Calculated properties

compound  space group  case  method  result
Li15MgCu8Sn8  F-43m  -  r2SCAN meta-GGA  bulk modulus 59 GPa
hexagonal GaTe  P63/mmc  carriers: electrons  full matrix elements in PBEsol, on HSE06's bands  electron mobility from full matrix elements 300 cm²/(V s)
Ru3OsSi4  Im-3m  start: r²SCAN  G0W0@r2SCAN  quasiparticle weight Z at the Fermi level by G0W0 from r2SCAN 0.75; narrowing of the bands at the Fermi level by G0W0 from r2SCAN -8 %; occupied bandwidth by G0W0 from r2SCAN 14.01 eV
ZrTaC2  R-3m  -  r2SCAN meta-GGA  density 10.26 g/cm³; energy above competing phases -18 meV/atom; cohesive energy 8.12 eV/atom; states at Fermi level 0.27 per eV per atom
SrBi2O4  C2/m  -  r2SCANh  volume 19.0 Å³ per atom
Li2CrO3  C2/m  -  r2SCAN+U  shear modulus 94 GPa; Young's modulus 229 GPa
Ba3SrBi3  R3c  -  r2SCAN+rVV10  volume 41.0 Å³ per atom
PaOs2  C2221  no spin  r2SCAN meta-GGA  density 18.95 g/cm³; cohesive energy 7.85 eV/atom; states at Fermi level 1.16 per eV per atom